* orthorhombic RhSi (space group Pnma, orthorhombic), interstitial Cl (Clᵢ), alternative low-energy site, Cl kicks out a host Si atom and occupies its site, coordinated by 6 Rh and 1 Si, 0.48 Å from the nearest ideal Si position, with host Si displaced off-lattice: r²SCAN (remark: rough, from a coarse k-mesh) defect relaxation volume 20.6 Å3
* AlAs, Be–Be complex (BeAl–BeAl), lowest-energy configuration for each charge state: r²SCAN (remark: not checked against measurements) relaxation volume for q = -1, EF at the VBM -20.8 Å3, Ω_rel for q = -1 with EF at the conduction-band minimum -17.6 Å3, minimum dE_f/dε over defect orientations for biaxial tensile strain in the (001) plane, q = -1, EF at the VBM 93 meV/%, maximum dE_f/dε over defect orientations for biaxial tensile strain in the (001) plane, q = -1, EF at the VBM 124 meV/%, rate of change of the formation energy with uniaxial-stress tensile strain along [110], q = -1, Fermi energy at the valence band edge, lowest value over orientations 32 meV/%, max. dE_f/dε over orientations (uniaxial stress ∥ [110], tensile ε > 0, q = -1, EF = E_VBM) 90 meV/%
* cubic CTa, Re-for-Ta substitution (ReTa): r²SCAN (remark: not checked against measurements) defect relaxation volume -1.9 Å3, rate of change of formation energy with (001) in-plane biaxial tensile strain 66 meV/%, strain derivative of the defect formation energy under uniaxial tension along [100] 28 meV/%
* CoSi (space group P213), interstitial N, most stable site, N next to 2 Si and 3 Co: r²SCAN (remark: rough, from a coarse k-mesh) defect relaxation volume 10.3 Å3
* tetragonal Al₃Ru₂ (space group I4/mmm, tetragonal), migration of the S interstitial, rate-limiting transition state for 3D diffusion, S with 2 Al and 3 Ru neighbors: r²SCAN (remark: rough, from a coarse k-mesh) defect relaxation volume 24.0 Å3
* monoclinic ZrO2 (space group P21/c), Ca on Zr's site next to Si on Zr's site, in its lowest form at each charge: DD-r2SCAN (remark: not checked against measurements) relaxation volume for q = -2, EF at the VBM 11.4 Å3, Ω_rel for q = -2 with EF at the conduction-band minimum 10.7 Å3, dE_f/dε_∥ ((001) biaxial strain, tension positive, charge state -2, EF = E_VBM) -113 meV/%, first derivative of the defect formation energy with respect to tensile strain, [100] uniaxial stress, q = -2, Fermi level pinned at the top of the valence band -198 meV/%
* Si2N2O (space group Cmc21), F on O's site next to P on Si's site, in its lowest form at each charge: r²SCAN (remark: not checked against measurements) relaxation volume for q = -2, EF at the VBM 21.1 Å3, Ω_rel for q = -2 with EF at the conduction-band minimum -0.2 Å3, dE_f/dε_∥ ((001) biaxial strain, tension positive, charge state -2, EF = E_VBM) -273 meV/%, first derivative of the defect formation energy with respect to tensile strain, [100] uniaxial stress, q = -2, Fermi level pinned at the top of the valence band -99 meV/%
* GaN, Mn–P complex (MnGa–PN), lowest-energy configuration for each charge state: DD-r2SCAN (remark: not checked against measurements) relaxation volume for q = +1, EF at the VBM 12.7 Å3, Ω_rel for q = +1 with EF at the conduction-band minimum 18.8 Å3, dE_f/dε_∥ ((001) biaxial strain, tension positive, charge state +1, EF = E_VBM) -352 meV/%, rate of change of the formation energy with uniaxial-stress tensile strain along [100], q = +1, Fermi energy at the valence band edge, lowest value over orientations -166 meV/%, max. dE_f/dε over orientations (uniaxial stress ∥ [100], tensile ε > 0, q = +1, EF = E_VBM) -95 meV/%